[GGA-PBE] sodium chloride (NaCl): conduction-band effective mass = 0.40 m_0
[GGA-PBEsol] ordered In0.5Ga0.5AlO3 (#146), +1.2% uniaxial strain along [0001]: conduction-band effective mass = 0.30 m_0
[GFN1-xTB (tight binding)] ordered Ge0.1Si0.9 (#8), at 6 GPa (remark: doubtful): conduction-band effective mass = 0.34 m_0
[GGA-PBE] Mg2YNbO6 (magnesium yttrium niobium oxide) (#9) (remark: doubtful): conduction-band effective mass = 4.43 m_0
[GGA-PBEsol] ordered Mg0.5Zn0.5SiN2 (#7): conduction-band effective mass = 0.35 m_0
[GGA-PBEsol] MgLaLuO4 (I4mm), at 9 GPa: conduction-band effective mass = 0.52 m_0
[GGA-PBEsol] ordered Hf0.25Ti0.75O2 (#8), -2.4% biaxial strain in the (001) plane (remark: doubtful): conduction-band effective mass = 2.18 m_0
[r²SCAN] InAl2Sb2As (#156), at 6 GPa: conduction-band effective mass = 0.11 m_0
[GGA-PBEsol] ordered ZnSe0.8Te0.2 (#119), +3% shear strain between [110] and [001]: conduction-band effective mass = 0.09 m_0
[GGA-PBE] MgCdZnTe3 (P3m1), +0.5% biaxial strain in the (0001) plane: conduction-band effective mass = 0.10 m_0
[GGA-PBE] LuGaO3 (lutetium gallium oxide) (#12): conduction-band effective mass = 0.34 m_0
[DFT-LDA] Pb3Sn2ZnS6 (P4mm): conduction-band effective mass = 0.31 m_0
[DFT-LDA] Ba2ZnBiSb (barium zinc bismuth antimonide) (#46), +1.2% biaxial strain in the (100) plane: conduction-band effective mass = 0.76 m_0
[TPSS] ordered Ba0.5Sr0.5H2 (#123): conduction-band effective mass = 0.53 m_0
[GGA-PBEsol] CsAg3O2 (cesium silver oxide) (#164): conduction-band effective mass = 1.33 m_0
[GGA-PBEsol] Mg2HfSnO6 (magnesium hafnium tin oxide) (#123): conduction-band effective mass = 0.25 m_0
[GGA-PBEsol] ordered W0.5Mo0.5O3 (#38), at 3 GPa: conduction-band effective mass = 0.43 m_0
[DFT-LDA] CsLiPb2Cl6 (P4/mmm), at 3 GPa: conduction-band effective mass = 0.35 m_0
[GGA-PBEsol] Ba3Ti2O7 (barium titanium oxide) (#42): conduction-band effective mass = 0.84 m_0
[GGA-PBE] BaSnS2 (barium tin sulfide) (#166): conduction-band effective mass = 0.29 m_0
[GGA-PBEsol] Ca2InSbO6 (P4/mmm) (remark: doubtful: the gap is so narrow that the bands may be inverted): conduction-band effective mass = 0.26 m_0
[GGA-PBEsol] ordered CuCl0.25I0.75 (#8), at 1 GPa: conduction-band effective mass = 0.18 m_0
[rev-vdW-DF2] H4SnN2F2 (#12): conduction-band effective mass = 0.41 m_0
[DFT-LDA] ordered SnS1.25Se0.75 (#8), -2% biaxial strain in the (001) plane: conduction-band effective mass = 0.34 m_0
[GGA-PBE] ordered In0.4Ga0.4Al0.2N (#20): conduction-band effective mass = 0.10 m_0
[DFT-LDA] ZnGe2Sn3O6 (#99): conduction-band effective mass = 0.48 m_0
[GGA-PBEsol] ZnHf2O5 (zinc hafnium oxide) (#63): conduction-band effective mass = 0.48 m_0
[GGA-PBEsol] ScBN2 (#160), on the lattice of InBN2: conduction-band effective mass = 1.48 m_0
[GGA-PBE] Tl6TeO6 (R-3), +2.25% uniaxial strain along [1-100] (remark: doubtful): conduction-band effective mass = 0.48 m_0
[GGA-PBE] K3Ta2NbO9 (potassium tantalum niobium oxide) (#123), +2.25% shear strain between [100] and [001]: conduction-band effective mass = 0.39 m_0
[vdW-DF-cx] ordered CdS0.625Se0.375 (#156): conduction-band effective mass = 0.10 m_0
[GGA-PBEsol] SiO2 (P6222), +1% biaxial strain in the (0001) plane, other dimensions held: conduction-band effective mass = 0.52 m_0; vs expt.: SiO2 (amorphous): electron mass = 0.5 m_e (film, tunnelling effective mass, thermally grown thin oxide, Fowler-Nordheim tunnelling)